Simulation summary

crystal & symmetry & system & theory & remark & result \\
\hline
amorphous Ga-Zn oxide (Ga:Zn = 1:2) & - & O atom (bonded to 1 Ga and 3 Zn at 1.89 to 2.06 Å), defect-free, quenched sample 1 & LAK on r2SCAN geometries & such values missed their lab check; a learned potential made the glass & C_Q(¹⁷O) -2.46 MHz \\
the aqueous cleavage of the Si-N bond of Si(NHSiH3)2(OH)-NHSiH3 (a cluster model of silicon nitride) by HF with H3PO4 & - & 3 further explicit waters, etchant at 1 mol/L, its parts already together, associative path & ωB97M-V/SMD//B3LYP-D4 & this method missed its lab check & electronic complexation energy (reactant complex minus separated reactants) -33.5 kJ/mol; TS1 electronic energy relative to the free reactants (Si-O bond forms) -27.3 kJ/mol; ΔE_elec of the first intermediate (adduct) vs. separated reactants -63.3 kJ/mol; electronic energy ΔE of the second TS (transfer of H) measured from the separated reactants -49.6 kJ/mol; electronic energy of the second reaction intermediate (adduct) measured from the reactants at infinite separation -73.1 kJ/mol; electronic energy of the third transition state relative to the separated reactants (Si-F forms and 2 H transfers) -54.7 kJ/mol \\
diamond-cubic Ge & Fd-3m & Zn on Ge's site, in the growth that favours it most, with chemical potentials relative to the elements of 0 eV for Zn and 0 eV for Ge & r2SCAN with HSE06 band edges & an unsure finite-size correction; not checked against measurements & defect formation energy ΔHD,q (q = -1, EF = EV) 1.19 eV; defect formation energy ΔHD,q (q = -2, EF = EV) 1.45 eV; E_form (EF at midgap) 0.69 eV \\
solid Ru(C5Me5)(C6H5BN) (C6H5BN has SMILES N#CB1C=CC=C[CH-]1) & - & molecular solid, P21/c, 4 f.u. per primitive cell & r2SCAN+rVV10//rev-vdW-DF2 & the same calculation in rev-vdW-DF2 missed its lab check on differences between like compounds & magnitude of the static lattice energy (vibrations neglected) 136.1 kJ/mol; molar enthalpy of sublimation at T = 298 K, taken as the electronic sublimation energy minus 2RT 131.1 kJ/mol \\
molybdenum & Im-3m & unsupported (111) film with a thickness of 0.73 nm, made, 8 layers of atoms, upper face decorated with ordered nitrogen adatoms (5.8 nm⁻²), J ∥ [10-1], T = 300 K, decomposed by projected weight in spheres around the atoms & r2SCAN & - & G_ads/G_total (ballistic, adsorbed N) 1.4 %; proportion of the total ballistic conductance G_bal in atomic plane 1, counting from the top 16.3 %; proportion of the total ballistic conductance G_bal in atomic plane 2, counting from the top 9.7 %; proportion of the total ballistic conductance G_bal in atomic plane 3, counting from the top 14.4 %; proportion of the total ballistic conductance G_bal in atomic plane 4, counting from the top 7.5 %; proportion of the total ballistic conductance G_bal in atomic plane 5, counting from the top 8.5 % \\
gas-phase bond fission of IrOI2 yielding IrOI + I & - & - & r2SCAN-D4//ωB97X-D3(BJ) & not checked against measurements; includes a large, rough spin-orbit shift; a ground state's spin is unsure & 0 K bond dissociation energy 2.52 eV \\
non-crystalline In-Zn oxide of metal composition In:Zn = 1:3 & - & O atom (bonded to 4 Zn; 3.62 Å from the defect) at interstitial H (charge +1; as a hydroxyl; nearest metals Zn at 2.5 Å, Zn at 2.5 Å, Zn at 2.6 Å, Zn at 2.6 Å and Zn at 2.6 Å) & r2SCAN & such values missed their lab check; a learned potential made the glass; includes a lasting rearrangement of the glass; the sign means little, as η is near 1 & C_Q(¹⁷O) 2.91 MHz; quadrupolar asymmetry parameter ηQ 0.91 \\
low-density amorphous InGaZnO4 (5.24 g/cm³) & - & Zn atom (bonded to 3 O and 1 H; to 5 O without the defect; 1.63 Å from the defect) at an O vacancy holding one H (charge -1; as H on metal; the missing O was bonded to 1 In, 1 Ga and 1 Zn; nearest metals Zn at 1.6 Å, Ga at 2.1 Å, In at 2.7 Å, In at 3.6 Å and In at 3.7 Å) & LAK on r2SCAN geometries & such values missed their lab check; a learned potential made the glass; metals trap two of the electrons, and in HSE06 such forms are almost never as stable as charge +1; includes a lasting rearrangement of the glass & C_Q (e²qQ/h) of ⁶⁷Zn -23.5 MHz \\
hydroxylated monoclinic ZrO2(-111) facet bearing 4.5 bridging OH groups per square nanometer & - & reaction [C4H8O]H* + Hf(NMe2)4 → [C4H8O]Hf(NMe2)3* + HNMe2 (Hf(NMe2)4 = tetrakis(dimethylamido)hafnium) at a full inhibitor layer of butanal (bound by butanal + H* → C4H9O*; 3.0 per nm²), less one molecule per cell,, in-plane cell area 1.33 nm² & optB88-vdW//r2SCAN+rVV10 & not checked against measurements; an unconfirmed saddle & ΔE‡ relative to the separated reactants -1.00 eV; ETS − EIS, with the adsorbed state as initial state (IS) 1.00 eV \\
La2B3Cl & P-6m2 & r2SCAN structure & PBEsol + Boltzmann transport with a constant mean free path & not checked against measurements & transverse orbital magnetoresistance Δρ/ρ at Bλ = 100 T nm (averaged over three axes) 2.8 %; transverse orbital magnetoresistance Δρ/ρ at Bλ = 1000 T nm (averaged over three axes) 79 %; longitudinal orbital magnetoresistance Δρ/ρ at Bℓ = 100 T nm, averaged over three axes 1.3 %; longitudinal orbital magnetoresistance Δρ/ρ at Bℓ = 1000 T nm, averaged over three axes 26 % \\
TiO2:Y,H (rutile, 2 Y_Ti + 2 H_i in 8 f.u.) & - & lowest arrangement found, stress-free, space group Ima2, the ideal rutile cell's axes a ≤ b & PBEsol & not checked against measurements & length of lattice vector a 4.758 Å; unit-cell edge length b 4.758 Å; lattice parameter c 3.117 Å; Vf.u. 35.15 Å³; largest absolute difference between a cell angle and 90° 4.9 ° \\
Rh & Fm-3m & Mg on Rh's site at the 1/2⟨110⟩ edge dislocation, Burgers vector 1/2⟨110⟩, line along ⟨112⟩, glide plane (111), one defect per 9.3 Å of line & PBEsol & - & nearest-neighbor distance of Mg in the bulk 2.69 Å; Löwdin charge of Mg in the bulk 1.16 e \\
rutile modification of TiO2 & - & single-domain (001) film, 0% epitaxial strain, P42/mnm phase, parent rutile axes a ≤ b, T = 0 K, fixed strain & LDA & the same calculation in r2SCAN+rVV10 missed its lab check; functionals disagree over twofold along one direction; undoped rutile TiO2 comes out much too soft & directionally averaged static relative permittivity εr 243; out-of-plane static dielectric constant 336; static relative permittivity along the a axis 196; static permittivity in the b direction 196; static relative permittivity along the c axis 336 \\
Mg+Mo co-substituted rocksalt AlN (cation-site fractions: 12.5% Mg, 4.17% Mo) & - & zero stress, one Al40Mg6Mo2N48 special quasirandom structure (SQS) & r2SCAN & the same calculation in r2SCAN+rVV10 missed its lab check & E − Ewz 228.2 meV per formula unit \\
gas-phase reaction Hf(NMe2)3(hmds) → Hf(NMe2)3 + hmds & - & hmds: bis(trimethylsilyl)amido & PBE0-D3(BJ) & not checked against measurements & ΔH_diss(298 K) of the bond 470.4 kJ/mol; reaction entropy at 298 K and 1 bar 230 J/(mol K) \\
hafnium zirconate & Pc & Cu_Hf, polar orthorhombic phase, Hf and Zr in alternate (001) planes, charge +2, spin 3/2, about C1 symmetry, nucleus: Hf with 7 O at 2.04 to 2.21 Å, 3.64 Å from the atom with the most spin & HSE06 & hardly checked against measurements for such a metal; a lower, rearranged state exists; the isotropic part lacks core polarization & ¹⁷⁷Hf A-tensor eigenvalue of smallest magnitude -8.75 MHz; ¹⁷⁷Hf A-tensor eigenvalue of intermediate magnitude -9.24 MHz; ¹⁷⁷Hf HFC principal value Aii (greatest in magnitude) -9.43 MHz \\
gas-phase dissociative electron attachment e⁻ + iPrCpH → C7H9 (SMILES C[CH]C1=CC=CC1) + CH3⁻ & - & parent molecule: 1-isopropylcyclopentadiene & B2GP-PLYP-D3(BJ)//ωB97X-D3(BJ) & not checked against measurements; spin-contaminated & thermodynamic threshold energy at 0 K 2.91 eV \\
Pt(MeCp)Me3 adsorbed on Si(100)-(2×1), with one F on each dimer atom & - & undissociated, 0.85 molecules/nm² & r2SCAN+rVV10 & not checked against measurements & adsorbate binding energy Eb (more negative = stronger binding) -0.53 eV \\
gas-phase abstraction reaction of MoCl4 with SiH3 to give MoCl3 and SiH3Cl & - & - & PBE0-D3(BJ)//ωB97X-D3(BJ) & the same calculation in ωB97M-V missed its lab check on activation energies & Δ‡H at 298 K (quartet path, vs. separated reactants) -46.1 kJ/mol \\
monoclinic HfO2 & P21/c & F on O's site next to Sn on Hf's site, charge +1, on the O site with 3 Hf at 2.04 to 2.14 Å, atom: Sn with 6 O at 2.03 to 2.26 Å and 1 F at 2.35 Å, part of the defect & r2SCAN & - & QTAIM atomic charge of Sn in the ground state 2.56 e \\
adsorbed CH3CH2CH2 on the Ru/Si-terminated (110) surface of CsCl-type RuSi & - & - & RPBE//rev-vdW-DF2 & the same calculation in rev-vdW-DF2 missed its lab check & formation energy relative to CH4(g) and H2(g) 2.83 eV \\
a-SiOCN (11 at.% H, Si40O40N18C10H14 supercell) & - & one Cl2 molecule, static, min.-energy site, 1 cell, d(center–nearest atom) = 2.32 Å in pristine glass, min. contact d(Cl···H) = 2.40 Å & r2SCAN+rVV10 & the glass is a bond-switching model; for the intact gas, which may also react with the glass & net AIM charge on the molecule -0.06 e; molecular bond length 2.005 Å; maximum displacement magnitude among the glass matrix atoms 0.19 Å; strain energy stored in the glass 0.06 eV \\
a-In–Ga–Zn–O with cation ratio In:Ga:Zn = 1:1:2 & - & O atom (bonded to 1 In, 1 Ga and 1 Zn; to 2 In, 1 Ga and 1 Zn without the defect; 2.19 Å from the defect) at an O vacancy (charge +2; the missing O was bonded to 1 In, 1 Ga and 2 Zn; nearest metals Zn at 1.7 Å, In at 2.3 Å, Ga at 2.5 Å, Zn at 3.1 Å and Zn at 3.3 Å) & LAK on r2SCAN geometries & such values missed their lab check; a learned potential made the glass; includes a lasting rearrangement of the glass & C_Q(¹⁷O) 4.11 MHz \\
three-coordinated Si defect (2 × Si, 1 × O neighbors) near the interface of Si(001) with Al2O3 & - & 0.6 Å into the Si from interface 1, the upper (001) face of Si against Al2O3, total charge 0, reaction: Si• + HF → Si-F + H & RPBE & one path at one site in one model; the released atom ends up bonded, not free; not checked against measurements & initial-state energy on the reaction path, measured from the bare neutral dangling bond and isolated HF 0.00 eV; relative energy of the final state (zero: separated neutral dangling bond and HF gas molecule) -0.18 eV; ΔE(∞), reactants and products each at infinite separation 0.56 eV \\